Calculated properties

BEEF-vdW on rev-vdW-DF2 geometries gives an ordered monolayer of the thiol C12H10S (R-SH → RS* + ½ H2, R = biphenyl-4-yl) on (111) face of bare nickel (3.85 molecules per nm², 2 per cell) (remark: not checked against measurements; uncertain by about 0.2 μB) a change in the ferromagnetic slab's spin moment on coating of -0.4 μB per molecule.